Computed values

MnFe2Ni3 in Pmmm was studied in r²SCAN (remark: doubtful: it relaxed to a cell whose proportions differ from the given one's by over 8%), where its volume per atom equals 11.7 Å3/atom.
AuInSe₂ in P3m1, #156 was studied in revPBE, where its mean density of states in a window of roughly ±0.2 eV centred on E_F equals 0.170 states/eV per atom.